DFT results

Compound & Symmetry & Case & Method & Lattice constant c [Å] & Density [g/cm³] & Mean distance to the nearest neighbour [Å] & Shortest distance from As to its first shell of neighbours [Å] & Longest distance from As to its first shell of neighbours [Å] & Strain normal to the (10-10) plane [%] \\
\hline
rhombohedral Mg2AsBr & R-3m, rhombohedral & biaxially strained by +1% in the (10-10) plane & DFT (PBE) & 19.94 & 3.588 & 2.725 & 2.644 & 2.651 & -1.053 \\